Calculated properties

At the r2SCAN level, the 12 Ga atoms in amorphous oxide with a metal composition of In:Ga:Zn = 1:1:4 (defect-free, quenched sample 2) (remark: not checked against measurements; a learned potential made the glass) shows an rms deviation of per-atom initial-state Ga 1s shifts from their mean of 0.26 eV, a minimum minus mean Ga 1s binding energy in the initial-state approximation of -0.32 eV and an initial-state E_B,max − ⟨E_B⟩ for the Ga 1s level of these atoms of 0.52 eV.

At the r2SCAN level, the 24 Ga atoms in InGaZnO4 in a low-density amorphous state at 4.75 g/cm³ (defect-free, quenched sample 5) (remark: not checked against measurements; a learned potential made the glass) shows an rms deviation of per-atom initial-state Ga 1s shifts from their mean of 0.23 eV, a minimum minus mean Ga 1s binding energy in the initial-state approximation of -0.30 eV and an initial-state E_B,max − ⟨E_B⟩ for the Ga 1s level of these atoms of 0.45 eV.

According to r2SCAN, the 18 Ga atoms in amorphous In-Ga-Zn oxide (In:Ga:Zn = 1:1:2) (defect-free, quenched sample 3) (remark: not checked against measurements; a learned potential made the glass) has an rms deviation of per-atom initial-state Ga 1s shifts from their mean of 0.31 eV, a minimum minus mean Ga 1s binding energy in the initial-state approximation of -0.45 eV and an initial-state E_B,max − ⟨E_B⟩ for the Ga 1s level of these atoms of 0.55 eV.

At the r2SCAN level, the 21 Ga atoms in amorphous oxide with a metal composition of In:Ga:Zn = 1:3:6 (defect-free, quenched sample 2) (remark: not checked against measurements; a learned potential made the glass) shows an rms deviation of per-atom initial-state Ga 1s shifts from their mean of 0.25 eV, a minimum minus mean Ga 1s binding energy in the initial-state approximation of -0.46 eV and an initial-state E_B,max − ⟨E_B⟩ for the Ga 1s level of these atoms of 0.51 eV.

According to r2SCAN, the 8 Ga atoms in amorphous oxide with a metal composition of In:Ga:Zn = 5:1:3 (defect-free, quenched sample 2) (remark: not checked against measurements; a learned potential made the glass) has an rms deviation of per-atom initial-state Ga 1s shifts from their mean of 0.31 eV, a minimum minus mean Ga 1s binding energy in the initial-state approximation of -0.54 eV and an initial-state E_B,max − ⟨E_B⟩ for the Ga 1s level of these atoms of 0.59 eV.

At the r2SCAN level, the 18 Ga atoms in amorphous oxide with a metal composition of In:Ga:Zn = 2:1:1 (defect-free, quenched sample 6) (remark: not checked against measurements; a learned potential made the glass) shows an rms deviation of per-atom initial-state Ga 1s shifts from their mean of 0.19 eV, a minimum minus mean Ga 1s binding energy in the initial-state approximation of -0.39 eV and an initial-state E_B,max − ⟨E_B⟩ for the Ga 1s level of these atoms of 0.33 eV.

According to r2SCAN, the 28 Ga atoms in amorphous oxide with a metal composition of In:Ga:Zn = 2:2:1 (defect-free, quenched sample 1) (remark: not checked against measurements; a learned potential made the glass) has an rms deviation of per-atom initial-state Ga 1s shifts from their mean of 0.23 eV, a minimum minus mean Ga 1s binding energy in the initial-state approximation of -0.53 eV and an initial-state E_B,max − ⟨E_B⟩ for the Ga 1s level of these atoms of 0.46 eV.